Within DD-RSH-CAM, S on Cd's site in CdS [P63mc] (site 2b at 1/3 2/3 0.17) is found to have a double acceptor level (-2/-1) above Ev of 2.47 eV and a double acceptor level (-2/-1) below Ec of 0.28 eV.
LuNi2Si2(101) [I4/mmm] (terminated by Lu over Ni) was studied in r2SCAN, where its vacuum work function equals 2.73 eV.
Within r2SCAN+rVV10 with HSE06 band edges, Er on the Tb site in Sr2TbAlSe5 [Cmc21] (under the most favorable growth conditions for the defect) is found to have a midgap formation energy of 0.01 eV.
Within r2SCAN with HSE06 band edges, F on the O site in Ge(SeO3)2 [P21/c] (Wyck. 4e, frac. coords 0.29 0.71 0.59, defect's lowest-energy growth limit) is found to have a midgap formation energy of 0.93 eV.
Within r2SCAN+rVV10 with HSE06 band edges, the Li interstitial in zinc-blende MgSe (under the most favorable growth conditions for the defect) is found to have a ΔEf(q = +1) with the Fermi energy at the VBM of -2.33 eV and a ΔEf(q = 0) with the Fermi energy at the VBM of 1.27 eV.
Within HSE06, Ca on the Zr site paired with Sr on the Zr site in monoclinic ZrO2 (remark: the host may rearrange around Ca_Zr–Sr_Zr(-2)) is found to have a metastable double acceptor level (-2/-1) above Ev of 1.08 eV, a metastable double acceptor level (-2/-1) below Ec of 4.13 eV, a metastable triple acceptor level (-3/-2) above Ev of 2.44 eV and a metastable triple acceptor level (-3/-2) below Ec of 2.76 eV.
Within r2SCAN with HSE06 band edges, a La antisite on the Pt site in double perovskite La2ZnPtO6 (under the most favorable growth conditions for the defect) (remark: further charges may be stable) is found to have a ΔEf(q = +1) with the Fermi energy at the VBM of 4.45 eV and a ΔEf(q = -1) with the Fermi energy at the VBM of 4.04 eV.
pyrite CoS2(110) (terminated by S over Co2S2) was studied in r2SCAN, where its vacuum work function equals 5.44 eV.
Vanadium on the Mg site in MgCdSe2 [P-4m2] (under the most favorable growth conditions for the defect) was studied in r2SCAN+rVV10 with HSE06 band edges, where its ΔEf(q = +3) with the Fermi energy at the VBM equals -0.27 eV, its ΔEf(q = +2) with the Fermi energy at the VBM equals -0.51 eV, its ΔEf(q = +1) with the Fermi energy at the VBM equals -0.54 eV, its ΔEf(q = 0) with the Fermi energy at the VBM equals 1.19 eV and its ΔEf(q = -1) with the Fermi energy at the VBM equals 4.44 eV.
F on O's site in La4Si2O7S3 [I41/amd] (site 32i at 0.12 0.11 0.04, in the growth that favours it most) was studied in r2SCAN with HSE06 band edges, where its midgap formation energy equals 0.85 eV.
Within r2SCAN, Sc4InN3(10-10) [P63/mmc] (terminated by In (out of Sc2InN2) over 2 Sc (out of Sc4N2), 2 N (out of Sc2InN2), Sc2In (out of Sc2InN2), Sc2N2 (out of Sc4N2), Sc2N2 (out of Sc2InN2) and Sc2InN2) is found to have a vacuum work function of 3.05 eV.
Al on In's site next to Ge on In's site in bixbyite In2O3 [Ia-3] was studied in HSE06, where its spin magnetic moment in the +1 charge state equals 0 μB.
A random solid solution of (Ga0.95Al0.05)2Se3 [Cc] was studied in r2SCAN, where its alloy formation energy relative to the end members equals 0.3 meV per atom, its Ω (regular solution model) equals 0.016 eV per shared site, its D_calc equals 4.91 g cm⁻³ and its departure of the cell volume from Vegard's law (positive if larger) equals -0.3 %.
RuIrO4(100) [Cmmm] (terminated by O over RuIrO2) was studied in r2SCAN, where its vacuum work function equals 5.98 eV.
Within r2SCAN+U, a random solid solution of Ni0.25Fe0.75MoO4 [P2/c] is found to have a V/N of 11.0 Å3/atom.
Within r2SCAN, a dilute Ru solute in Ta2N [P-31m] (remark: it replaces Ta; with a chemical potential of -0.39 eV for the replaced atom) is found to have a solution enthalpy referenced to the pure solute element of 1.86 eV.
theta-Fe4Al13 [C2/m] was studied in r2SCAN, where its V/N equals 14.1 Å3/atom.
Within r2SCAN, TaB(010) [Cmcm] (terminated by Ta over B) is found to have a surface relaxation Δz of the outer Ta atoms (relative to the slab center, outward positive) of -0.01 angstrom.
The H interstitial in Si5O(PO4)6 [R-3] was studied in r2SCAN with HSE06 band edges, where its transition level (-1/+1) above Ev equals 4.33 eV and its transition level (-1/+1) below Ec equals 3.51 eV.
Within r2SCAN, a small hole polaron in In3GaO6 [Ia-3] is found to have an E_trap of 0.35 eV, a trap level above the valence band edge of 1.05 eV and an energy cost of the lattice distortion of 0.70 eV.
Within HSE06, N on the O site paired with a Si antisite on the Hf site in zircon-type HfSiO4 (remark: N_O–Si_Hf(+4) may not be converged) is found to have a transition level (+3/+4) above Ev of 0.77 eV and a transition level (+3/+4) below Ec of 6.47 eV.
Within r2SCAN with HSE06 band edges, a Mg antisite on the Cu site in Cu2MgSnSe4 [I-4] (Wyckoff 2c, x = 0, y = 0.5, z = 0.25) is found to have a donor level (0/+1) above Ev of 0.96 eV and a donor level (0/+1) below Ec of 0.01 eV.
Within r2SCAN+rVV10, CsFe2Se3(110) [Cmcm] (terminated by Se over Cs, from the bulk band edges) is found to have an IP of 4.54 eV.
K2Zn2Si8O19(100) [C2] (terminated by O over ZnSiO, from the bulk band edges) was studied in r2SCAN, where its IP equals 6.68 eV.